First-principles data

Task: estimate the r²SCAN result for Al9 Ca2 Ni3 (space group Cmcm, no. 63).
Answer: L* (CIELAB colour) 82, CIELAB a* -1, CIELAB b* (+ yellow, − blue) 0.00 and C* (CIELAB color) 1

Q: What does r²SCAN give for Al3 Ca5 Ga2 Sn1 (space group P-6m2, no. 187)?
A: The L* (CIELAB colour) is 79, the CIELAB a* is -5, the CIELAB b* (+ yellow, − blue) is 1 and the C* (CIELAB color) is 5.

Task: estimate the r²SCAN result for Au9 Ca3 Sn2 (space group Immm, no. 71).
Answer: L* (CIELAB colour) 86, CIELAB a* 0.00, CIELAB b* (+ yellow, − blue) 5 and C* (CIELAB color) 5

Task: estimate the r²SCAN result for Ga4 Ir3 Ru1 (space group Pmmm, no. 47).
Answer: L* (CIELAB colour) 73, CIELAB a* 2, CIELAB b* (+ yellow, − blue) 1 and C* (CIELAB color) 2